Simulation summary

At the harmonic transition-state theory on optB88-vdW//rev-vdW-DF2 level, CH3CCH* → CH3CC* + H* on the Mo/N-terminated β-Mo2N(001) surface (remark: the same calculation in rev-vdW-DF2 missed its lab check on barriers) shows a log10 of the forward rate constant in s⁻¹ at 200 °C of 9.8, a log10 of the forward rate constant in s⁻¹ at 300 °C of 10.5, a log10 of the forward rate constant in s⁻¹ at 400 °C of 11.0, a log10(k_rev/s⁻¹) at 300 °C, per site at unit coverages of 8.2 and a log10 γ at 300 °C, γ = reaction probability per gas-surface collision of 0.0. At the HSE06-D3(BJ)//r2SCAN+rVV10 level, the reaction GeCl2(g) → GeCl2* (addition to dangling bonds; the Ge atom bridges the two sites) at the two atoms of one dimer (bare Si and bare Si) on clean Si(001)-2×1 (2.36 nm² cell) (remark: not checked against measurements; other bonds change too) shows a reaction energy ΔE, separated reactants → product of -2.33 eV. According to r2SCAN on r2SCAN+rVV10 geometries, intact adsorbed InMe3 on (101)-oriented α-cristobalite SiO2 with surface concentrations of 2.4 × 10¹⁴ OSi(CH3)3/cm² and 2.4 × 10¹⁴ OH/cm² (adsorption density 0.61 nm⁻²) (remark: one of several forms of this termination) has a change in vacuum level on adsorption (after minus before) of 0.23 eV. According to scalar-relativistic r2SCAN, an isolated pair of neutral Nb and Hg atoms (lowest electronic state found, positive if the Hg end is positive) has a μ(R = 2.4 Å) of 0.23 D, a μ(R = 2.6 Å) of 0.44 D and a μ(R = 2.8 Å) of 0.46 D. According to rev-vdW-DF2 on r2SCAN+rVV10 geometries, the reaction Si-N + NH3 → Si-NH2 + H-N of one molecule with one Si-N bond in a-SiCN:H with 39 at.% H (modeled as Si36N22C28H54) (one representative bond, length 1.72 Å, reacting Si center with 2 N and 2 C neighbors, departing N with 3 Si at 113° and 121° relative to the bond) (remark: barely checked against measurements; the glass is a bond-switching model; probably about 0.2 eV too low, to judge by coupled cluster on molecules; the attacked bond doesn't fully break; a higher saddle may lie on the way) has a TS energy (relative to the isolated molecule and bare glass) of 2.13 eV and an E_TS − E(lowest state of the molecule beside the bond) of 2.55 eV. According to PBEsol on r2SCAN geometries, Mn on Hf's site in HfN [Fm-3m] (remark: not checked against measurements) has a solution energy of Mn relative to bulk Mn and bulk Hf of 3.14 eV. According to r2SCAN on r2SCAN+rVV10 geometries, a Cl atom (bonded to 2 Hf of the surface) of the adsorbed product of the step MoO2Cl2 → MoO2Cl* + Cl* on bare m-HfO2(-111) surface (adsorption density 0.76 nm⁻²) (remark: the product may have lower forms) has a ground-state QTAIM charge of Cl of -0.71 e, a final-state partial charge on Cl from Bader analysis, including the charge of the core hole of 0.03 e and a ΔN_Bader of the adsorbate (core-hole state minus ground state, overestimates charge transfer) of 0.22. According to CCSD(T)//ωB97X-D3(BJ), the gas-phase dissociation MgEt(OH) → MgEt + OH (remark: not checked against measurements) has a bond cleavage energy at 0 K of 4.81 eV. According to HSE, Ge on B's site in BN [F-43m] has a d_min(Ge–N), q = +1 of 1.75 Å and a Δr(Ge) from the lattice site, q = +1 of 0.00 Å. According to LAK on r2SCAN geometries, an O atom (bonded to 1 Ga and 2 Zn; 3.72 Å from the defect) at an O vacancy holding two H (charge +2; as one H on metal and a hydroxyl; the missing O was bonded to 2 In and 1 Ga; nearest metals Ga at 1.8 Å, In at 2.4 Å, Zn at 2.9 Å, In at 3.0 Å and In at 3.7 Å) in amorphous InGaZnO4 cooled from the melt at 270 K/ps (remark: such values missed their lab check; a learned potential made the glass) has a ¹⁷O QCC (C_Q) of 3.65 MHz. At the r2SCAN+rVV10 level, an antiparallel bilayer of InSe in AbbA CbbC stacking (atomic planes listed from the bottom, A/B/C for anions and a/b/c for cations) shows a vertical distance between the nearest atomic planes of adjacent layers of 3.097 Å, an interlayer shear mode (SM) frequency for rigid layers of 13.0 cm-1 and an out-of-plane rigid-layer mode frequency of 21.6 cm-1. At the CCSD(T)//ωB97X-D3(BJ) level, the gas-phase dissociative electron attachment e⁻ + AlMe(CF3) → Al(CF3)⁻ + CH3 (remark: not checked against measurements) shows a thermochemical threshold at 0 K of 1.10 eV. According to optB88-vdW//rev-vdW-DF2, H adatom layer on NiAl(110) terminated by both Al and Ni atoms (surface cell area 0.94 nm²) (remark: not checked against measurements) has an average formation energy per adsorbed species at 1.1 per square nanometre, relative to H2 in the gas phase of -0.25 eV, an average formation energy per adsorbed species at 4.3 per square nanometre, relative to H2 in the gas phase of -0.25 eV, an average formation energy per adsorbed species at 6.4 per square nanometre, relative to H2 in the gas phase of -0.21 eV, an average formation energy per adsorbed species at 8.5 per square nanometre, relative to H2 in the gas phase of -0.18 eV, an average formation energy per adsorbed species at 10.7 per square nanometre, relative to H2 in the gas phase of -0.17 eV and an average formation energy per adsorbed species at 12.8 per square nanometre, relative to H2 in the gas phase of -0.14 eV. According to rev-vdW-DF2, the reaction Ru(cyclo[C(CH2)CHCHCHCH])(MeCp)* → Ru(MeCp)* + cyclo[C(CH2)CHCHCHCH]* on Ru(0001) has a transition-state Ru–C bond length for the bond being broken of 2.47 Å, an imaginary frequency of the transition state (magnitude, rigid slab) of 59 cm-1, a net atomic Bader charges summed over the adsorbate in the transition state of -0.35 e and a zero-point energy correction to the forward activation energy of 0.00 eV. At the ωB97X-D3(BJ) level, gaseous Ga(MeCp)Me2⁺ (doublet, cation of: dimethyl(methylcyclopentadienyl)gallium) shows a Hirshfeld charge on Ga of 0.60 e, a MeCp Hirshfeld charge of 0.52 e, a Hirshfeld charge per methyl ligand of -0.05 e, a Hirshfeld spin on Ga of 0.02, a Hirshfeld ρ_spin(MeCp) of 0.97 and an unpaired spin population on each methyl ligand from Hirshfeld analysis of 0. At the transition-state theory on optB88-vdW//r2SCAN+rVV10 level, the reaction N-H* + MoCl5 → N-MoCl4* + HCl on TiN(111), with a full layer of NH in the places of the next N (0.93 nm² cell, gas at 10 Pa) (remark: r2SCAN+rVV10 missed its lab check on sticking probabilities; a lower path may exist; crowded by its periodic images; the adsorbed molecule is an ion) shows an activation energy for reaction out of the adsorbed state from the Arrhenius equation at 250 °C of 1.45 eV and a log k (base 10, k in s⁻¹) for the surface reaction from the adsorbed state at 250 °C of -2.2.